MACE-MPA-0 (machine-learned potential) gives the titanium vanadium phosphide TiVP (Pmmn) (remark: doubtful) a minimum optical phonon frequency ω_min at the Γ point (imaginary modes negative) of 187.2 cm^-1. EAM (force field) gives the Ta-W-Mo compound TaW₂Mo (Immm) a minimum optical phonon frequency ω_min at the Γ point (imaginary modes negative) of 119.5 cm^-1. HSE06+D3 predicts that BF₂ (P2₁/c) (at 1 GPa) has a minimum optical phonon frequency ω_min at the Γ point (imaginary modes negative) of 52.46 cm^-1. HSE12s gives Ru2NiAl3 (P-3m1) (at 5 GPa) a minimum optical phonon frequency ω_min at the Γ point (imaginary modes negative) of 217.5 cm^-1.